Calculated properties

r2SCAN+rVV10 run on LaAlO3 (amorphous), one Ne atom, most stable site in a single supercell, center 2.54 Å from the nearest unperturbed host atom, shortest guest–host distance d(Ne–O) = 2.65 Å, static (remark: a learned potential made the glass) finished: Bader charge on Ne = -0.05 e, largest single-atom displacement of the glass network = 0.13 Å, strain energy of the glass network = 0.04 eV